Q: What does HSE06@PBE give for the (010) Mg2ZnSi3N6 surface (space group No. 8) (4.6 Å slab)?
A: The ionization energy is 5.96 eV.

Task: estimate the DFT-PBEsol result for CrTi3ZrN5 (space group No. 107).
Answer: net moment 0.24 μB/atom

Task: estimate the DFT (LDA) result for Ta substituting for Zr in ZrGeO4 (space group I-4m2) (1 in 5).
Answer: lattice constant a 3.809 Å, lattice constant c 10.17 Å, mean distance from the doped site to its 6 nearest neighbours 1.977 Å and change in volume per atom 0.846 %

Q: What does r2SCAN+D3(BJ) give for Bi substituting for Se (next to 3 Ti) in HfTiSe4 (space group P-3m1) (1 in 16) (remark: doubtful: the average over energy may be far from the value at the Fermi level itself, and can even change the other way)?
A: The density of states within about 0.4 eV of the Fermi level is 0.269 states/eV per atom.